Simulation summary

Compound  Space group  Method  Bulk modulus [GPa]
N₃VZr₂  Immm  DFT-PBEsol  255
ordered Cd₀.₈Hg₀.₂Se₀.₂Te₀.₈  I-4  DFT-PBEsol  43